DFT results

α-germanium telluride (space group R3m), Sn at the Ge position
functional: r2SCAN+rVV10 with HSE06 band edges
remark: this method missed its lab check
only thermodynamically stable charge state: 0.00 e

HfO2 (space group P42/nmc), interstitial Na
functional: HSE06 hybrid DFT
remark: the carriers may be the host's own; a lower state may be missing; a further charge may be stable; this method missed its lab check
only thermodynamically stable charge state: 1 e

α-tin monoxide (space group P4/nmm), S at the O position
functional: DD-RSH-CAM
remark: this method missed its lab check
only thermodynamically stable charge state: 0.00 e

InP (indium phosphide), Gd at the In position
functional: r2SCAN+rVV10 with HSE06 band edges
only thermodynamically stable charge state: 0.00 e

beta-gallium oxide, Al at the Ga position, on the 4i site with 4 O neighbours at a mean 1.85 Å
functional: r2SCAN with HSE06 band edges
only thermodynamically stable charge state: 0.00 e

GaAs (gallium arsenide), Sc at the Ga position
functional: DD-RSH-CAM
only thermodynamically stable charge state: 0.00 e

alpha-arsenic telluride, In at the As position, on the 4i site with 6 Te neighbours at a mean 2.87 Å
functional: HSE06 hybrid DFT
remark: a further charge may be stable; this method missed its lab check
only thermodynamically stable charge state: 0.00 e

ZnO (zinc oxide), Cd at the Zn position
functional: HSE06 hybrid DFT
only thermodynamically stable charge state: 0.00 e

AlAs (aluminum arsenide), Ar at an interstitial site
functional: HSE06 hybrid DFT
remark: a lower state may be missing; this method missed its lab check
only thermodynamically stable charge state: 0.00 e

zinc-blende GaP (space group F-43m), Sb on P's site
functional: HSE06 hybrid DFT
only thermodynamically stable charge state: 0.00 e

zinc-blende cadmium sulfide (space group F-43m), Mg at the Cd position
functional: HSE06 hybrid DFT
only thermodynamically stable charge state: 0.00 e

t-zirconia, Y at the Zr position
functional: r2SCAN with HSE06 band edges
remark: a further charge may be stable; this method missed its lab check
only thermodynamically stable charge state: -1 e

2H-tungsten diselenide, O at the Se position
functional: r2SCAN+rVV10 with HSE06 band edges
only thermodynamically stable charge state: 0.00 e

monoclinic arsenic triselenide (space group P21/c), P at the As position, on the 4e site with 3 Se neighbours at a mean 2.42 Å
functional: r2SCAN+rVV10 with HSE06 band edges
only thermodynamically stable charge state: 0.00 e

CuAu-I GaAlAs2, Y at the Al position, an ordered alloy
functional: DD-RSH-CAM
only thermodynamically stable charge state: 0.00 e

anatase titanium dioxide (space group I41/amd), Hf at the Ti position
functional: r2SCAN with HSE06 band edges
remark: a further charge may be stable
only thermodynamically stable charge state: 0.00 e

GeSi3 (space group P-4m2), C on Ge's site, an ordered alloy
functional: DD-RSH-CAM
remark: this method missed its lab check
only thermodynamically stable charge state: 0.00 e

GaN (gallium nitride), Y at the Ga position
functional: r2SCAN with HSE06 band edges
only thermodynamically stable charge state: 0.00 e

diamond cubic Si (space group Fd-3m), interstitial Ar
functional: r2SCAN with HSE06 band edges
remark: a lower state may be missing
only thermodynamically stable charge state: 0.00 e

Zn2SnO4 (space group P4122), Ge on Sn's site
functional: r2SCAN with HSE06 band edges
only thermodynamically stable charge state: 0.00 e

rhombohedral barium titanate, Hf at the Ti position
functional: r2SCAN with HSE06 band edges
only thermodynamically stable charge state: 0.00 e

GaAl7N8 (space group Cm), Na at an interstitial site, an ordered alloy
functional: HSE06 hybrid DFT
remark: the carriers may be the host's own; a lower state may be missing; a further charge may be stable; this method missed its lab check
only thermodynamically stable charge state: 1 e

alpha-molybdenum ditelluride, S at the Te position
functional: DD-RSH-CAM
only thermodynamically stable charge state: 0.00 e

zinc-blende aluminum phosphide (space group F-43m), In at the Al position
functional: DD-RSH-CAM
only thermodynamically stable charge state: 0.00 e